Relaxed structures from a DFT study of P on Sb's site at the Sb core of the 90° Shockley partial in GaSb (F-43m)

They can include metastable forms and reference structures, such as a clean host or a free molecule. Learned potentials proposed many of the starting structures, and made any amorphous part.

The defect in the dipole's cell (Ga288PSb287), relaxed in r2SCAN:
576
Lattice="21.2393 -21.3152 0.0118 23.7565 21.3152 -0.032 0 0 17.3492" pbc="T T T"
Sb 22.121 -18.207 0.013
Ga 24.597 -17.308 0.01
Sb 24.491 -14.651 0.007
Sb 16.975 -14.638 0.01
Ga 19.486 -13.75 0.013
Ga 26.957 -13.715 0
Sb 11.882 -11.097 0.022
Sb 19.446 -11.087 0.009
Sb 26.924 -11.071 -0.003
Ga 21.956 -10.205 0.005
Sb 21.986 -7.546 0.005
Ga 24.494 -6.656 0
Ga 9.303 -6.621 0.018
Ga 16.984 -6.644 0
Sb 9.212 -3.956 0.019
Sb 24.61 -3.997 -0.001
Ga 4.146 -3.104 0.018
Ga 19.655 -3.106 0
Sb 20.012 -0.459 0.002
Ga 1.225 0.448 0.035
Sb 22.856 3.103 -0.004
Sb 38.351 3.062 0.006
Sb 15.517 3.237 -0.002
Ga 25.382 4.006 -0.009
Ga 40.848 4.017 -0.009
Ga 17.995 4.057 0.001
Sb 33.098 6.602 0.025
Sb 18.065 6.69 0.005
Sb 25.501 6.663 -0.003
Ga 28.026 7.537 0.001
Ga 35.629 7.522 -0.004
Ga 20.55 7.565 -0.003
Sb 20.573 10.211 0.002
Sb 28.065 10.202 -0.001
Ga 15.606 11.05 0.025
Ga 23.06 11.106 -0.007
Ga 30.58 11.096 0.014
Sb 23.021 13.762 -0.009
Sb 30.555 13.765 -0.003
Ga 18.049 14.575 -0.015
Ga 25.515 14.651 -0.011
Sb 25.407 17.31 -0.018
Ga 20.395 18.183 -0.019
Sb 3.768 -0.449 0.099
Ga 8.599 0.429 0.077
Ga 33.071 3.909 0.067
Sb 15.577 13.687 0.069
Ga 34.463 -3.253 0.203
Ga 14.951 0.677 0.34
Sb 34.993 -0.681 0.731
Ga 12.661 0.662 1.339
Sb 37.634 -0.653 1.923
Sb 13.228 -3.859 2.002
Sb 31.105 -0.49 2.043
Sb 11.879 3.154 2.022
Sb 30.626 -11.093 2.141
Ga 33.12 -10.263 2.148
Sb 33.102 -7.631 2.144
Ga 13.174 -6.548 2.095
Ga 15.858 -3.043 2.142
Sb 23.75 -0.446 2.139
Ga 26.311 0.455 2.072
Ga 42.493 0.468 2.131
Sb 26.646 3.099 2.143
Ga 29.229 3.918 2.126
Ga 7.032 4.056 2.119
Ga 14.288 4.15 2.132
Sb 29.308 6.606 2.146
Ga 9.418 7.594 2.093
Sb 21.646 17.288 2.149
Ga 24.116 18.191 2.147
Sb 18.388 -18.194 2.179
Ga 20.879 -17.294 2.182
Sb 20.753 -14.642 2.177
Sb 28.191 -14.62 2.151
Ga 15.659 -13.795 2.18
Ga 23.247 -13.756 2.172
Sb 15.653 -11.106 2.171
Sb 23.203 -11.1 2.169
Ga 10.623 -10.164 2.194
Ga 18.178 -10.207 2.18
Ga 25.692 -10.202 2.17
Sb 25.717 -7.55 2.167
Sb 10.635 -7.466 2.181
Sb 18.214 -7.533 2.186
Ga 20.743 -6.657 2.176
Ga 28.209 -6.666 2.158
Sb 5.454 -3.971 2.196
Sb 20.867 -3.993 2.181
Sb 28.308 -4.012 2.154
Ga 38.001 -3.27 2.171
Ga 23.395 -3.093 2.164
Ga 30.803 -3.142 2.177
Ga 7.962 -3.022 2.231
Sb 16.414 -0.427 2.244
Ga 18.906 0.449 2.203
Ga 5.082 0.456 2.25
Sb 4.596 3.1 2.168
Sb 19.149 3.105 2.172
Ga 36.932 3.857 2.168
Ga 21.646 4.001 2.168
Sb 36.887 6.568 2.157
Sb 21.763 6.656 2.167
Sb 14.351 6.76 2.167
Ga 31.841 7.5 2.206
Ga 16.846 7.564 2.175
Ga 24.262 7.558 2.165
Sb 16.852 10.196 2.19
Sb 24.304 10.218 2.166
Sb 31.868 10.196 2.18
Ga 19.328 11.088 2.171
Ga 26.81 11.108 2.166
Sb 19.286 13.734 2.17
Sb 26.787 13.772 2.162
Ga 21.76 14.635 2.161
Ga 29.295 14.68 2.169
Sb 23.76 20.85 2.154
Ga 35.583 -6.811 2.279
Sb 34.286 3.008 2.291
Sb 35.557 -4.181 2.387
Sb 7.673 -0.358 2.414
Ga 33.535 0.446 2.623
Sb 12.672 -0.378 3.873
Ga 12.08 -2.974 4.226
Sb 41.221 -0.465 4.249
Ga 29.877 0.447 4.194
Ga 38.647 0.453 4.211
Ga 10.673 4.109 4.219
Sb 10.655 6.738 4.247
Sb 22.128 -18.205 4.349
Sb 16.971 -14.652 4.343
Sb 24.482 -14.657 4.342
Ga 19.484 -13.762 4.343
Ga 26.96 -13.767 4.335
Sb 19.448 -11.1 4.341
Sb 26.907 -11.122 4.334
Ga 29.387 -10.25 4.317
Ga 14.395 -10.158 4.33
Ga 21.957 -10.216 4.338
Sb 21.989 -7.557 4.337
Sb 29.38 -7.618 4.325
Sb 14.412 -7.464 4.302
Ga 31.878 -6.843 4.327
Ga 24.491 -6.658 4.333
Sb 31.878 -4.227 4.321
Sb 24.61 -4.002 4.327
Ga 19.623 -3.083 4.346
Ga 27.115 -3.111 4.319
Sb 3.75 -0.46 4.349
Sb 27.391 -0.457 4.293
Ga 1.24 0.456 4.324
Ga 22.556 0.452 4.349
Sb 15.437 3.104 4.277
Sb 22.875 3.103 4.33
Sb 30.443 3.057 4.349
Sb 38.318 3.097 4.322
Sb 8.207 3.228 4.322
Ga 17.924 3.987 4.336
Ga 25.403 4 4.318
Ga 40.842 4.004 4.308
Sb 18.034 6.641 4.343
Sb 25.52 6.664 4.324
Ga 20.524 7.531 4.335
Ga 28.049 7.536 4.315
Ga 35.631 7.508 4.336
Ga 13.124 7.611 4.33
Sb 13.112 10.237 4.331
Sb 20.558 10.184 4.335
Sb 28.093 10.215 4.323
Ga 23.045 11.089 4.335
Ga 30.612 11.138 4.339
Sb 23.008 13.746 4.331
Sb 30.62 13.828 4.33
Ga 18.05 14.596 4.349
Ga 25.5 14.634 4.328
Sb 25.382 17.292 4.319
Ga 20.406 18.199 4.316
Ga 24.604 -17.306 4.35
Sb 11.883 -11.107 4.355
Ga 16.959 -6.606 4.352
Ga 9.388 -6.5 4.358
Sb 39.214 -4.072 4.365
Sb 17.048 -3.933 4.361
Sb 9.413 -3.789 4.36
Ga 4.11 -3.119 4.351
Sb 20.002 -0.438 4.418
Ga 15.158 0.432 4.393
Sb 33.094 6.592 4.408
Ga 15.616 11.036 4.368
Sb 15.598 13.662 4.411
Ga 33.061 3.897 4.468
Ga 34.286 -3.284 4.552
Ga 8.789 0.66 4.689
Sb 33.789 -0.692 5.076
Ga 11.072 0.651 5.692
Sb 31.135 -0.668 6.246
Sb 37.651 -0.506 6.442
Ga 42.491 0.455 6.421
Sb 11.819 3.142 6.369
Ga 9.428 7.575 6.438
Sb 18.36 -18.205 6.514
Ga 20.858 -17.309 6.517
Sb 20.74 -14.653 6.517
Sb 28.188 -14.614 6.519
Ga 23.237 -13.769 6.514
Ga 15.706 -13.742 6.511
Sb 15.676 -11.072 6.494
Sb 23.19 -11.113 6.511
Sb 30.63 -11.103 6.483
Ga 10.624 -10.169 6.524
Ga 18.197 -10.196 6.507
Ga 25.679 -10.221 6.5
Ga 33.115 -10.247 6.518
Sb 25.695 -7.572 6.504
Sb 33.105 -7.622 6.525
Sb 10.635 -7.473 6.523
Sb 18.231 -7.534 6.502
Ga 20.755 -6.657 6.504
Ga 28.188 -6.712 6.497
Ga 13.171 -6.552 6.493
Sb 28.25 -4.07 6.499
Sb 5.426 -4.006 6.509
Sb 20.88 -3.999 6.499
Sb 13.218 -3.861 6.482
Ga 30.736 -3.268 6.468
Ga 37.959 -3.17 6.514
Ga 7.921 -3.05 6.506
Ga 23.407 -3.101 6.498
Sb 23.761 -0.454 6.512
Ga 26.268 0.476 6.487
Sb 4.596 3.112 6.509
Sb 19.13 3.093 6.507
Sb 26.622 3.117 6.502
Ga 14.302 4.013 6.46
Ga 21.643 3.984 6.498
Ga 29.173 3.994 6.494
Ga 37.041 3.99 6.53
Ga 7.042 4.066 6.519
Sb 21.76 6.645 6.502
Sb 14.325 6.665 6.481
Sb 29.286 6.657 6.505
Sb 36.952 6.658 6.504
Ga 16.813 7.53 6.512
Ga 24.265 7.539 6.497
Ga 31.822 7.538 6.546
Sb 16.837 10.173 6.537
Sb 24.302 10.199 6.499
Sb 31.861 10.22 6.518
Ga 19.322 11.058 6.504
Ga 26.813 11.076 6.498
Sb 19.293 13.704 6.503
Sb 26.777 13.743 6.493
Ga 21.759 14.64 6.498
Ga 29.279 14.649 6.492
Sb 21.651 17.299 6.491
Ga 24.124 18.202 6.489
Sb 23.798 20.865 6.464
Ga 35.591 -6.797 6.586
Ga 15.814 -3.003 6.554
Sb 7.333 -0.434 6.611
Ga 4.851 0.449 6.556
Ga 18.691 0.451 6.583
Sb 34.521 3.063 6.643
Sb 35.562 -4.166 6.661
Sb 16.083 -0.344 6.738
Ga 35.224 0.491 6.964
Sb 11.071 -0.411 8.201
Sb 14.446 -7.515 8.64
Ga 11.71 -3.004 8.551
Sb 27.549 -0.464 8.594
Sb 41.381 -0.468 8.627
Ga 30.126 0.443 8.556
Ga 38.899 0.439 8.552
Sb 30.477 3.081 8.639
Ga 10.687 4.089 8.556
Sb 10.647 6.716 8.606
Ga 13.129 7.565 8.649
Sb 22.12 -18.209 8.687
Ga 24.596 -17.311 8.685
Sb 24.489 -14.654 8.682
Sb 16.975 -14.637 8.686
Ga 19.485 -13.75 8.688
Ga 26.955 -13.72 8.675
Sb 11.882 -11.098 8.697
Sb 19.445 -11.088 8.684
Sb 26.92 -11.078 8.672
Ga 14.406 -10.193 8.669
Ga 21.954 -10.207 8.68
Ga 29.411 -10.208 8.652
Sb 29.424 -7.563 8.667
Sb 21.983 -7.547 8.68
Ga 24.49 -6.658 8.675
Ga 31.914 -6.696 8.686
Ga 9.303 -6.622 8.692
Ga 16.985 -6.644 8.675
Sb 39.198 -4.1 8.662
Sb 9.211 -3.957 8.692
Sb 17.107 -3.983 8.669
Sb 24.607 -3.997 8.675
Sb 31.964 -4.047 8.679
Ga 4.146 -3.105 8.693
Ga 19.659 -3.106 8.675
Ga 27.117 -3.104 8.666
Sb 20.026 -0.46 8.68
Ga 1.225 0.447 8.711
Ga 22.545 0.453 8.666
Sb 8.27 3.108 8.657
Sb 22.861 3.101 8.674
Sb 38.349 3.065 8.684
Sb 15.517 3.239 8.67
Ga 25.387 4.003 8.674
Ga 40.847 4.018 8.667
Ga 17.997 4.056 8.674
Sb 33.1 6.596 8.705
Sb 18.066 6.689 8.679
Sb 25.504 6.66 8.675
Ga 28.033 7.522 8.688
Ga 35.628 7.521 8.672
Ga 20.551 7.563 8.671
Sb 13.118 10.194 8.661
Sb 20.573 10.21 8.676
Sb 28.069 10.191 8.679
Ga 15.602 11.057 8.705
Ga 23.061 11.104 8.667
Ga 30.581 11.092 8.689
Sb 23.022 13.76 8.665
Sb 30.555 13.763 8.671
Ga 18.048 14.575 8.663
Ga 25.515 14.648 8.662
Sb 25.408 17.307 8.656
Ga 20.396 18.181 8.662
Sb 3.768 -0.449 8.774
Ga 8.598 0.429 8.751
Ga 33.077 3.899 8.758
Sb 15.573 13.696 8.754
Ga 34.461 -3.249 8.876
Ga 14.952 0.678 9.012
Sb 34.968 -0.671 9.407
Ga 12.661 0.662 10.011
Sb 37.621 -0.651 10.594
Sb 13.228 -3.859 10.676
Sb 11.88 3.154 10.695
Sb 28.191 -14.621 10.826
Ga 23.247 -13.757 10.847
Sb 15.652 -11.107 10.847
Sb 23.201 -11.101 10.844
Sb 30.625 -11.094 10.818
Ga 33.12 -10.267 10.838
Ga 25.69 -10.204 10.844
Sb 25.712 -7.553 10.842
Sb 33.102 -7.636 10.848
Ga 28.204 -6.673 10.832
Ga 13.174 -6.548 10.769
Sb 28.296 -4.018 10.837
Ga 37.989 -3.267 10.849
Ga 30.791 -3.16 10.847
Ga 23.395 -3.093 10.842
Ga 15.858 -3.043 10.815
Sb 31.078 -0.508 10.831
Sb 23.756 -0.447 10.836
Ga 26.317 0.454 10.787
Ga 42.503 0.469 10.818
Sb 4.596 3.1 10.843
Sb 19.149 3.103 10.846
Sb 26.645 3.099 10.834
Ga 36.931 3.855 10.849
Ga 21.647 4 10.844
Ga 7.032 4.055 10.794
Ga 14.288 4.15 10.806
Sb 36.884 6.566 10.833
Sb 21.763 6.655 10.841
Sb 14.35 6.761 10.842
Ga 9.417 7.593 10.769
Ga 16.845 7.563 10.849
Ga 24.262 7.557 10.842
Sb 24.304 10.217 10.84
Ga 19.329 11.087 10.846
Ga 26.811 11.108 10.84
Sb 19.288 13.733 10.845
Sb 26.788 13.772 10.835
Ga 21.762 14.634 10.836
Ga 29.295 14.68 10.842
Sb 21.649 17.287 10.827
Ga 24.119 18.191 10.823
Sb 23.767 20.85 10.835
Sb 18.389 -18.193 10.854
Ga 20.88 -17.294 10.856
Sb 20.753 -14.642 10.851
Ga 15.658 -13.796 10.856
Ga 10.622 -10.164 10.869
Ga 18.177 -10.207 10.855
Sb 10.634 -7.466 10.855
Sb 18.213 -7.534 10.861
Ga 20.742 -6.657 10.852
Sb 5.455 -3.97 10.87
Sb 20.867 -3.993 10.858
Ga 7.962 -3.022 10.905
Sb 16.415 -0.427 10.916
Ga 18.908 0.448 10.875
Ga 5.082 0.456 10.924
Ga 29.228 3.916 10.863
Sb 29.308 6.604 10.853
Ga 31.842 7.498 10.886
Sb 16.852 10.196 10.864
Sb 31.868 10.194 10.856
Ga 35.577 -6.792 10.965
Sb 34.284 2.993 10.989
Sb 35.536 -4.156 11.081
Sb 7.673 -0.359 11.089
Ga 33.512 0.43 11.347
Sb 12.671 -0.379 12.544
Ga 12.08 -2.974 12.9
Sb 41.214 -0.464 12.925
Ga 38.635 0.45 12.882
Sb 15.437 3.103 12.95
Ga 10.674 4.107 12.894
Sb 10.656 6.737 12.922
Sb 22.13 -18.204 13.024
Ga 24.605 -17.305 13.025
Sb 16.973 -14.651 13.018
Sb 24.483 -14.656 13.017
Ga 19.485 -13.761 13.018
Ga 26.96 -13.767 13.01
Sb 11.882 -11.107 13.03
Sb 19.449 -11.1 13.017
Sb 26.906 -11.12 13.009
Ga 29.386 -10.252 12.993
Ga 14.394 -10.158 13.005
Ga 21.957 -10.216 13.014
Sb 21.99 -7.557 13.014
Sb 29.374 -7.619 13.002
Sb 14.411 -7.464 12.977
Ga 31.863 -6.826 13.02
Ga 24.491 -6.659 13.01
Ga 16.958 -6.606 13.027
Ga 9.388 -6.499 13.033
Sb 31.84 -4.202 13.021
Sb 39.212 -4.07 13.037
Sb 24.605 -4.005 13.006
Sb 17.046 -3.933 13.036
Sb 9.413 -3.789 13.034
Ga 4.113 -3.119 13.026
Ga 19.621 -3.084 13.022
Ga 27.105 -3.113 13.006
Sb 3.755 -0.459 13.026
Sb 27.418 -0.469 13.005
Ga 1.246 0.457 13.002
Ga 22.545 0.453 13.032
Sb 22.871 3.104 13.008
Sb 38.323 3.096 12.997
Sb 8.207 3.227 12.997
Ga 17.923 3.985 13.008
Ga 25.398 4.001 13.002
Ga 40.847 4.005 12.982
Sb 18.034 6.639 13.015
Sb 25.517 6.666 13.003
Ga 20.523 7.531 13.008
Ga 35.63 7.507 13.012
Ga 13.126 7.606 13.008
Ga 28.043 7.55 13.002
Sb 13.115 10.23 13.014
Sb 20.559 10.183 13.008
Sb 28.09 10.225 13.002
Ga 15.616 11.036 13.041
Ga 23.045 11.09 13.009
Ga 30.611 11.142 13.013
Sb 23.01 13.746 13.005
Sb 30.62 13.831 13.003
Ga 18.051 14.597 13.023
Ga 25.501 14.637 13.001
Sb 25.384 17.293 12.993
Ga 20.405 18.201 12.991
Sb 19.994 -0.438 13.096
Ga 29.949 0.336 13.074
Ga 15.156 0.431 13.065
Sb 30.459 2.992 13.069
Sb 33.094 6.59 13.087
Sb 15.599 13.664 13.085
Ga 33.057 3.895 13.16
Ga 34.242 -3.262 13.254
Ga 8.789 0.66 13.363
Sb 33.605 -0.688 13.871
Ga 11.073 0.65 14.367
P 31.135 -0.706 14.891
Sb 11.819 3.14 15.043
Ga 30.742 -3.071 15.123
Sb 37.592 -0.512 15.09
Ga 42.491 0.456 15.093
Ga 14.304 4.007 15.135
Ga 9.428 7.574 15.113
Sb 23.798 20.866 15.138
Sb 18.364 -18.203 15.188
Ga 20.862 -17.306 15.191
Sb 20.745 -14.648 15.191
Sb 28.189 -14.613 15.194
Ga 23.242 -13.762 15.188
Ga 15.708 -13.74 15.186
Sb 15.677 -11.07 15.169
Sb 23.198 -11.103 15.186
Sb 30.629 -11.103 15.159
Ga 10.624 -10.168 15.199
Ga 18.198 -10.195 15.182
Ga 25.689 -10.204 15.175
Ga 33.113 -10.247 15.195
Sb 25.714 -7.55 15.179
Sb 33.102 -7.619 15.202
Sb 10.634 -7.472 15.198
Sb 18.231 -7.533 15.177
Ga 20.755 -6.657 15.18
Ga 28.212 -6.678 15.173
Ga 13.17 -6.552 15.168
Sb 5.427 -4.005 15.185
Sb 20.877 -3.999 15.175
Sb 28.285 -4.025 15.175
Sb 13.217 -3.86 15.156
Ga 37.948 -3.171 15.181
Ga 23.403 -3.1 15.176
Ga 7.922 -3.05 15.181
Ga 15.811 -3.003 15.229
Sb 23.752 -0.453 15.19
Ga 4.854 0.45 15.232
Ga 26.259 0.469 15.171
Sb 4.596 3.113 15.184
Sb 19.125 3.093 15.181
Sb 26.624 3.113 15.177
Ga 21.636 3.987 15.172
Ga 29.18 3.994 15.17
Ga 37.053 3.996 15.203
Ga 7.043 4.066 15.194
Sb 21.757 6.647 15.176
Sb 14.328 6.658 15.156
Sb 29.285 6.658 15.18
Sb 36.955 6.661 15.178
Ga 16.815 7.527 15.184
Ga 24.26 7.543 15.171
Ga 31.818 7.544 15.219
Sb 16.84 10.169 15.207
Sb 24.3 10.203 15.174
Sb 31.86 10.225 15.191
Ga 19.324 11.058 15.178
Ga 26.807 11.088 15.172
Sb 19.296 13.704 15.176
Sb 26.776 13.752 15.167
Ga 21.761 14.641 15.171
Ga 29.28 14.651 15.166
Sb 21.653 17.299 15.163
Ga 24.126 18.203 15.162
Ga 35.588 -6.799 15.256
Sb 35.553 -4.168 15.333
Sb 7.334 -0.434 15.287
Ga 18.679 0.452 15.256
Sb 34.534 3.078 15.32
Sb 16.075 -0.344 15.412
Ga 35.166 0.495 15.663
Sb 11.072 -0.411 16.877
Ga 30.228 0.336 17.007
Ga 11.711 -3.003 17.227
Sb 27.591 -0.468 17.242
Ga 38.869 0.43 17.2
Ga 10.687 4.087 17.231
Ga 14.406 -10.193 17.343
Ga 29.415 -10.2 17.325
Sb 29.43 -7.552 17.341
Sb 14.445 -7.515 17.314
Ga 31.907 -6.649 17.34
Sb 39.199 -4.099 17.327
Sb 17.105 -3.983 17.343
Sb 31.951 -3.982 17.322
Ga 27.117 -3.096 17.335
Sb 41.361 -0.467 17.287
Ga 22.526 0.457 17.333
Sb 30.499 3.013 17.265
Sb 8.27 3.107 17.332
Sb 10.648 6.714 17.28
Ga 13.13 7.56 17.322
Sb 13.122 10.188 17.33
